DFT results

Task: estimate the RS-DDH result for Mo2O8Zr (C2/m) (+0.8% uniaxial deformation along [001]).
Answer: calculated band gap Eg 4.86 eV

Q: What does GW (G₀W₀@HSE06) give for AsCs3CuRb2Sb (R3m)?
A: The calculated band gap Eg is 1.90 eV.

Q: What does HSE give for CoFe3Ni6Pd2 (P4mm)?
A: The calculated band gap Eg is 0.00 eV.

Task: estimate the PBE0 result for AlAsIn3P2Sb (Ima2) ((001) in-plane biaxial strain of -1%).
Answer: calculated band gap Eg 1.39 eV

Task: estimate the r²SCAN result for Au7Li (I4/mmm).
Answer: calculated band gap Eg 0.00 eV

Q: What does GGA-PBEsol give for Al2IrMn2PtRh2 (P-4m2) (P-4m2 atomic arrangement with 67% mixed pairs)?
A: The calculated band gap Eg is 0.00 eV.

Task: estimate the HSE result for Br4Cd2I4PbSn (P-1).
Answer: calculated band gap Eg 2.92 eV

Q: What does PBEsol+DMFT give for Hf2MoPb (P4/mmm)?
A: The calculated band gap Eg is 0.00 eV.

Q: What does evGW0@r2SCAN give for C3Ge4Si (Pmm2)?
A: The calculated band gap Eg is 0.65 eV.

Q: What does r²SCAN give for O6PbSc2Zr (R3)?
A: The calculated band gap Eg is 3.63 eV.

Task: estimate the HSE12s+SOC result for Al3Pt5 (Cmmm).
Answer: calculated band gap Eg 0.00 eV

Q: What does HSE06+D3 give for C6H6BIO2 (P-1) (at 0.5 GPa)?
A: The calculated band gap Eg is 4.36 eV.

Task: estimate the HSE result for As3Bi4Se (Pm).
Answer: calculated band gap Eg 0.00 eV

Q: What does PBE0 give for Cd3HgSe4 (Pm) ((100) in-plane biaxial strain of -3.6%)?
A: The calculated band gap Eg is 1.67 eV.

Q: What does GGA-PBEsol give for Zr6RuRh (I4/mmm)?
A: The calculated band gap Eg is 0.00 eV.

Task: estimate the B3LYP result for CSe2 (P4_2/mnm) (at 2 GPa).
Answer: calculated band gap Eg 2.56 eV

Q: What does GGA-PBEsol give for MoNb2P5Ta2 (P-6m2) (P-6m2 atomic arrangement with 20% mixed pairs)?
A: The calculated band gap Eg is 0.00 eV.

Q: What does OFR2 give for AsCsNa2 (Fm-3m)?
A: The calculated band gap Eg is 1.03 eV.

Task: estimate the PBEsol+DMFT result for FeNi6Pd (P4/mmm).
Answer: calculated band gap Eg 0.00 eV

Task: estimate the HSE result for RuS6Sr3 (R-3c).
Answer: calculated band gap Eg 0.00 eV

Task: estimate the HSE result for CdHgSSe (P3m1) ((0001) in-plane biaxial strain of -0.8%).
Answer: calculated band gap Eg 0.75 eV

Task: estimate the HSE result for C10H10FeN4O10 (P-1) (at 3 GPa).
Answer: calculated band gap Eg 2.17 eV

Q: What does r²SCAN give for Sc4CSeS (Imma)?
A: The calculated band gap Eg is 0.00 eV.

Task: estimate the r²SCAN result for CNVW (P3m1) (+1.6% uniaxial deformation along [1-100]).
Answer: calculated band gap Eg 0.00 eV